Task: estimate the r²SCAN result for ordered YGe$_{0.75}$Si$_{0.25}$ in Pmm2.
Answer: interband contribution to ε$_2$ at 3 eV 16 and interband contribution to ε$_2$ at 5 eV 9.3

Q: What does r²SCAN give for Gd$_2$Cu$_2$Tl in Cmmm?
A: The interband contribution to ε$_2$ at 0.5 eV is 54, the interband contribution to ε$_2$ at 0.75 eV is 38, the interband contribution to ε$_2$ at 1 eV is 29, the interband contribution to ε$_2$ at 1.25 eV is 22, the interband contribution to ε$_2$ at 1.5 eV is 15 and the interband contribution to ε$_2$ at 2 eV is 14.